With GGA-PBEsol, we obtain for tetragonal Ta2NiPd11Al2 [I4/mmm] a DOS within ~0.4 eV of EF of 0.205 states/eV per atom and a ΔE_mix vs. P4/mmm TaPd6Al and P4/mmm TaNi6Al of 1.699 meV per atom.
With r²SCAN, we obtain for orthorhombic Sr6Zn5Al [Cmmm] a DOS within ~0.4 eV of EF of 0.657 states/eV per atom.
With HSE, we obtain for a neutral Hf vacancy (14-fold site) in Hf6Zr2Mn [P-62m] (27-atom cell) a DOS within ~0.4 eV of EF of 0.834 states/eV per atom.
Calculations on the v_Ge^× defect (site 1 of 3) in orthorhombic Ti3Nb3Ge4 [Amm2] (40 atoms per supercell) with GGA-PBEsol yield a DOS within ~0.4 eV of EF of 0.537 states/eV per atom.
Calculations on the v_Sc^× defect (16-fold site) in monoclinic Sc3Cu2Al7 [C2/m] (36 atoms per supercell) with HSE yield a DOS within ~0.4 eV of EF of 0.326 states/eV per atom.
With LDA, we obtain for the Si_i^× defect in monoclinic Sc2FeSiSn [C2/m] (30 atoms per supercell) a DOS within ~0.4 eV of EF of 0.671 states/eV per atom.
Calculations on the Cd_Ag defect in tetragonal W4Ag [I4/m] (substitution level 1/5) with r²SCAN yield a DOS within ~0.4 eV of EF of 0.717 states/eV per atom.
With HSE, we obtain for RhNiAl2 [P4/mmm] (remark: doubtful: the average over energy may be far from the value at the Fermi level itself, and can even change the other way) a DOS within ~0.4 eV of EF of 0.373 states/eV per atom.
With r²SCAN, we obtain for AgPd4Sn [F-43m] a DOS within ~0.4 eV of EF of 0.578 states/eV per atom.
Calculations on S substituting for Te (next to 1 Ge and 2 Sb) in a sheet of GeSbTe3 (4.17% S) with MS0 yield a DOS within ~0.4 eV of EF of 0.490 states/eV per atom.
With GGA-PBEsol, we obtain for trigonal Co2AlGe2 [P-3m1] a DOS within ~0.4 eV of EF of 0.428 states/eV per atom.
With HISS, we obtain for rhombohedral Sc7CBr12 [R3] (remark: doubtful: the run may have ended in a false, metastable or unconverged electronic or spin state) a DOS within ~0.4 eV of EF of 0.278 states/eV per atom.
Calculations on the Bi_Sb defect in cubic CuSbF6 [Fm-3m] (substitution level 1/4) with EV93 yield a DOS within ~0.4 eV of EF of 0.232 states/eV per atom, a spin polarisation of the electronic states near the Fermi level of -81.51 %, a total spin magnetic moment of the cell of 2 Bohr magnetons and a largest atomic spin magnetic moment of 0.520 Bohr magnetons.
With vdW-DF, we obtain for orthorhombic NbCo [Pnma] a DOS within ~0.4 eV of EF of 0.826 states/eV per atom.
Calculations on a neutral Sn vacancy (site 2 of 6) in Sn6Ge3Si [Cm] (30-atom cell) with BLYP yield a DOS within ~0.4 eV of EF of 0.270 states/eV per atom.
Calculations on a neutral Rh vacancy (site 4 of 4) in Ti2Rh9Cu [P4/mmm] (48-atom cell) with r2SCAN+SOC yield a DOS within ~0.4 eV of EF of 0.886 states/eV per atom.